Simulation summary

LiPSe2 (Cc, #9) by PBEsol => electron effective mass 0.39 electron masses
wurtzite MgO (P63mc) by PW91 => electron effective mass 0.33 electron masses
LaY3O6 (R3, #146), (0001)-plane biaxial strain: +1.2% by PET-OMat-S (machine-learned potential) => energy relative to the unstrained cell 3.661 meV/atom, mean in-plane stress, positive in tension 3.311 GPa
Sr3Si2As4 (C2/c, #15) by SevenNet-l3i5 (machine-learned potential) => formation energy -0.84 eV per atom
B2 NiMn (Pm-3m), on the lattice of NiZn by PBEsol => density of states within about 0.2 eV of the Fermi level 0.815 states/eV per atom, mean Fermi velocity 3.361 10⁵ m/s, spin polarisation near the Fermi level -57.38 %, largest spin moment on one atom 3.279 μB
CdHgZn2S4 (P3m1, #156) by PBE => bulk modulus 58 GPa
Mg5ZnO6 (C2/m, #12) by PBE => electron effective mass 0.32 electron masses
nitratine (sodium nitrate) (R-3c, #167), +1% [11-20] uniaxial strain by r2SCAN (remark: doubtful) => hole mass (harmonic mean over directions) 6.900 m_e
cubic lithium bismuthide by PBEsol => volume 18.3 Å³ per atom
GeSb2S4, 2D form, -1% in-plane biaxial strain by PBEsol (remark: doubtful) => ionization energy 4.98 eV
titanium dioxide (P42/nmc, #137) by PET-OMAD-S (machine-learned potential) => lowest optical phonon at the zone centre (negative if imaginary) -94.70 cm⁻¹
Al3P3N8 (P-6, #174) by r2SCAN (remark: doubtful: it includes the strain energy of another functional's geometry) => formation energy -0.95 eV per atom
In2TeSe (R3m, #160) by LDA => volume 30.5 Å³ per atom
gadolinium cuprate (I4/mmm, #139), (001)-plane biaxial strain: -3% by PBE => largest spin moment on one atom 6.764 μB, energy relative to the unstrained cell 31.60 meV/atom, mean in-plane stress, positive in tension -13.15 GPa
Mo3ReS8 (Pmm2) by r2SCAN+D3(BJ) => volume 17.8 Å³ per atom
Ti4CrN3 (P63/mmc, #194) by PBEsol => volume 10.8 Å³ per atom
SiGe (P-6m2) by HSE06@PBE => calculated smallest direct gap 0.827 eV
GeSi3 (R3m, #160), +1.5% biaxial strain in (0001), no Poisson relaxation by GFN1-xTB (tight binding) => calculated band gap 0.35 eV
GeAs2S2Te2 (Cm, #8) by PBEsol (remark: doubtful: the gap is so narrow that the bands may be crossed or inverted) => calculated smallest direct gap 0.209 eV
Fe2Co3Pt3 (P-4m2, #115) by PBEsol => volume 12.6 Å³ per atom
Cr3TaCN3 (P3m1, #156) by PET-OMat-S (machine-learned potential) => lowest optical phonon at the zone centre (negative if imaginary) 129.6 cm⁻¹
TaW6 (C2/m), -3.6% biaxial strain in the (001) plane by AM05 (remark: doubtful: the k-mesh, or the interpolation on it, may be too coarse) => density of states within about 0.2 eV of the Fermi level 0.402 states/eV per atom
TiTa5C6 (P-3m1, #164) by PBEsol => density 13.12 g/cm³, mean distance to the nearest neighbour 2.207 Å, lattice constant a 3.129 Å, lattice constant c 15.29 Å, mean distance from the Ti site to its 6 nearest neighbours 2.187 Å
ScAlN2 (P4/mmm, #123) by r2SCAN => bulk modulus 232 GPa